PET-OMAD-S (machine-learned potential) predicts that trigonal InAl5P2As4 in #156 (under 0.5 GPa) has a volume of 22.7 Å³/atom.